First-principles data

1. Sr2Nb2O7 [Cmc21], -3% uniaxial strain along [100], other dimensions held: r2SCAN hole mass (harmonic mean over directions) 2.035 m_e, energy relative to the unstrained cell 12.93 meV/atom, uniaxial stress, positive in tension -9.588 GPa
2. tetragonal Zr₂N₂O [I4/mmm, No. 139], biaxial ε∥ = +2%, (100) plane: HSE06 (remark: doubtful) hole mass (harmonic mean over directions) 0.744 m_e